Task: estimate the DFT (r2SCAN) result for intermetallic Sr2PdAgAl4 (space group Amm2, No. 38).
Answer: mean atomic volume 23 A^3/atom

Q: What does DFT (r2SCAN) give for La2MgRh3Sb4 (lanthanum magnesium rhodium antimonide) (space group P-4m2, No. 115)?
A: The R at λ = 450 nm is 44 %, the R at λ = 550 nm is 42 %, the R at λ = 633 nm is 41 % and the R at λ = 650 nm is 41 %.

Q: What does r2SCAN+rVV10 give for Tl3Sc3PaSe8 (thallium scandium protactinium selenide) (space group R-3m, No. 166)?
A: The magnetic moment per atom is 0.0 μB/atom.

Q: What does DFT (r2SCAN) give for W2Cr3Mn (space group R-3m)?
A: The mean atomic volume is 13 A^3/atom.

Task: estimate the DFT (r2SCAN) result for intermetallic ZrPdZn (space group Immm, No. 71).
Answer: heat of formation -0.6 eV per atom

Q: What does r2SCAN shifted to the HSE06 gap give for TaMnFeGe (space group F-43m)?
A: The absorption coefficient at 589 nm from direct transitions is 4.6 per μm and the limiting efficiency of a 0.5-micrometre-thick solar cell based on the direct absorption spectrum is 13.4 %.

Task: estimate the DFT (r2SCAN) result for intermetallic La2Pd5Cu5 (space group Pmmm, No. 47).
Answer: ρλ along the worst axis 21.9 ×10⁻¹⁶ Ω m²

Task: estimate the DFT (r2SCAN) result for Ca3Ni8Cu (space group R3m).
Answer: calcium 3d density of states at the Fermi energy per eV per calcium atom 0.18, nickel 3d density of states at the Fermi energy per eV per nickel atom 0.77 and copper 3d density of states at the Fermi energy per eV per copper atom 0.074

Q: What does r2SCAN+rVV10 give for Ag2ThBr6 (space group Pnnm)?
A: The electron occupation of the 4d subshell per silver atom is 9.9, the Ag 4d-band center vs. VBM (occupied states) is -2.28 eV, the electron occupation of the 6d subshell per thorium atom is 2.1, the electron occupation of the 5f subshell per thorium atom is 0.7, the Th 5f-band center vs. VBM (occupied states) is -1.75 eV and the electron occupation of the 4p subshell per bromine atom is 5.3.

Q: What does r2SCAN+rVV10 shifted to the HSE06 gap give for C14H10N6 (space group P-1)?
A: The absorption threshold for vertical transitions at α = 1 μm⁻¹ is 4.19 eV, the calculated excess of the optical onset over the energy gap is 0.07 eV, the absorption threshold for vertical transitions at α = 10 μm⁻¹ is 4.44 eV, the absorption coefficient at 589 nm from direct transitions is 0.00 per μm and the limiting efficiency of a 0.5-micrometre-thick solar cell based on the direct absorption spectrum is 0.0 %.

Task: estimate the DFT (r2SCAN) result for Al2GaPt2NiTi3 (space group Amm2, No. 38).
Answer: N(EF) with SOC 0.27 per eV per atom

Task: estimate the DFT (r2SCAN) result for intermetallic YScNiZn (space group F-43m, No. 216).
Answer: interband ε2 at 3 eV 6.6 and interband ε2 at 5 eV 6.0